Simulation summary

compound  functional  remark  result
Al0.0625Ga0.9375As0.5Sb0.5/In0.875Al0.125As on InP(001)  HSE06 + spin-orbit coupling  -  electron barrier from the first layer into the second -0.539 eV; hole barrier from the first layer into the second 0.315 eV; calculated first layer's gap 0.824 eV; calculated second layer's gap 0.600 eV
Si0.375Ge0.625/Si on Si0.875Ge0.125(001)  HSE06 + spin-orbit coupling  -  electron barrier from the first layer into the second -0.304 eV; hole barrier from the first layer into the second 0.598 eV; calculated first layer's gap 0.754 eV; calculated second layer's gap 1.05 eV
β-In0.25Ga1.75O3/β-AlGaO3 on β-Al0.5Ga1.5O3(010)  a dielectric-dependent hybrid + spin-orbit coupling  -  electron barrier from the first layer into the second 1.39 eV; calculated first layer's gap 4.89 eV; calculated second layer's gap 6.26 eV
Zn0.0625Cd0.9375Se/Cd0.3125Mg0.6875Se on GaSb(001)  HSE06 + spin-orbit coupling  -  electron barrier from the first layer into the second 0.761 eV; hole barrier from the first layer into the second 0.443 eV; calculated first layer's gap 1.40 eV; calculated second layer's gap 2.61 eV
Si0.09375Ge0.90625/Si0.375Ge0.625 on Ge(001)  HSE06 + spin-orbit coupling  -  electron barrier from the first layer into the second -0.218 eV; hole barrier from the first layer into the second 0.161 eV; calculated first layer's gap 0.776 eV; calculated second layer's gap 0.719 eV
In0.5Ga0.5As/In0.5Al0.5As0.75P0.25 on InP(001)  HSE06 + spin-orbit coupling  -  electron barrier from the first layer into the second 0.599 eV; hole barrier from the first layer into the second 0.338 eV; calculated first layer's gap 0.652 eV; calculated second layer's gap 1.59 eV
In0.25Ga0.75As/In0.375Al0.625As0.75P0.25 on In0.25Ga0.75As(001)  HSE06 + spin-orbit coupling  -  electron barrier from the first layer into the second 0.679 eV; hole barrier from the first layer into the second 0.394 eV; calculated first layer's gap 0.883 eV; calculated second layer's gap 1.96 eV
Zn0.1875Cd0.8125Se/ZnTe on Zn0.125Cd0.875Se(001)  HSE06 + spin-orbit coupling  -  electron barrier from the first layer into the second 1.33 eV; hole barrier from the first layer into the second -0.815 eV; calculated first layer's gap 1.48 eV; calculated second layer's gap 1.99 eV
In0.875Ga0.125As/Al0.5Ga0.5As0.4375Sb0.5625 on In0.375Al0.625As(001)  HSE06 + spin-orbit coupling  -  electron barrier from the first layer into the second 1.13 eV; hole barrier from the first layer into the second -0.160 eV; calculated first layer's gap 0.376 eV; calculated second layer's gap 1.35 eV
InAs0.875Sb0.125/AlSb on GaSb(110)  HSE06 + spin-orbit coupling  -  electron barrier from the first layer into the second 1.36 eV; hole barrier from the first layer into the second -0.0782 eV; calculated first layer's gap 0.147 eV; calculated second layer's gap 1.43 eV
In0.5Ga0.5As/In0.25Ga0.75As0.75Sb0.25 on InP(001)  HSE06 + spin-orbit coupling  -  electron barrier from the first layer into the second 0.145 eV; hole barrier from the first layer into the second -0.263 eV; calculated first layer's gap 0.652 eV; calculated second layer's gap 0.534 eV
Si0.875Ge0.125/Si0.25Ge0.75 on Si0.75Ge0.25(001)  HSE06 + spin-orbit coupling  -  electron barrier from the first layer into the second 0.328 eV; hole barrier from the first layer into the second -0.597 eV; calculated first layer's gap 0.997 eV; calculated second layer's gap 0.728 eV
In0.75Al0.25As/In0.5625Al0.4375As0.5Sb0.5 on In0.875Al0.125As(001)  HSE06 + spin-orbit coupling  -  electron barrier from the first layer into the second 0.502 eV; hole barrier from the first layer into the second -0.340 eV; calculated first layer's gap 0.766 eV; calculated second layer's gap 0.928 eV
In0.9375Ga0.0625As/In0.625Al0.375P on In0.625Al0.375As(001)  HSE06 + spin-orbit coupling  -  electron barrier from the first layer into the second 0.960 eV; hole barrier from the first layer into the second 0.540 eV; calculated first layer's gap 0.341 eV; calculated second layer's gap 1.84 eV
InAs/In0.25Al0.75As0.75Sb0.25 on InAs0.625P0.375(001)  HSE06 + spin-orbit coupling  -  electron barrier from the first layer into the second 1.02 eV; hole barrier from the first layer into the second 0.0523 eV; calculated first layer's gap 0.312 eV; calculated second layer's gap 1.38 eV
GaAs0.5Sb0.5/In0.125Al0.875As on InP(001)  HSE06 + spin-orbit coupling  -  electron barrier from the first layer into the second 0.199 eV; hole barrier from the first layer into the second 0.739 eV; calculated first layer's gap 0.741 eV; calculated second layer's gap 1.68 eV
In0.4375Al0.5625P/MgS on Ge(110)  HSE06 + spin-orbit coupling  this method failed a lab check: barrier for electrons  electron barrier from the first layer into the second 0.384 eV
ZnO/Mg0.0625Zn0.9375O on ZnO(0001)  HSE06 + spin-orbit coupling  -  electron barrier from the first layer into the second 0.0955 eV; calculated first layer's gap 2.47 eV; calculated second layer's gap 2.61 eV
GaAs0.6875Sb0.3125/GaAs0.9375Sb0.0625 on AlAs0.875Sb0.125(001)  HSE06 + spin-orbit coupling  -  electron barrier from the first layer into the second -0.144 eV; hole barrier from the first layer into the second 0.279 eV; calculated first layer's gap 0.862 eV; calculated second layer's gap 0.998 eV
GaN/In0.25Ga0.75N on GaN(10−10)  HSE06 + spin-orbit coupling  -  electron barrier from the first layer into the second -0.589 eV; calculated first layer's gap 3.22 eV; calculated second layer's gap 2.43 eV
In0.125Al0.5Ga0.375N/Al0.375Ga0.625N on GaN(0001)  HSE06 + spin-orbit coupling  -  electron barrier from the first layer into the second 0.251 eV; calculated first layer's gap 3.51 eV; calculated second layer's gap 3.88 eV
In0.5Al0.125Ga0.375As/In0.3125Al0.6875As on InP(001)  HSE06 + spin-orbit coupling  -  electron barrier from the first layer into the second 0.670 eV; hole barrier from the first layer into the second 0.214 eV; calculated first layer's gap 0.825 eV; calculated second layer's gap 1.71 eV
In0.5625Al0.0625Ga0.375As/In0.5Ga0.5As on InP(001)  HSE06 + spin-orbit coupling  -  electron barrier from the first layer into the second -0.0153 eV; hole barrier from the first layer into the second -0.0241 eV; calculated first layer's gap 0.691 eV; calculated second layer's gap 0.652 eV
Hg0.6875Cd0.3125Te/Zn0.25Cd0.75Te on Zn0.25Cd0.75Te(001)  HSE06 + spin-orbit coupling  -  electron barrier from the first layer into the second 0.903 eV; hole barrier from the first layer into the second 0.387 eV; calculated first layer's gap 0.0847 eV; calculated second layer's gap 1.37 eV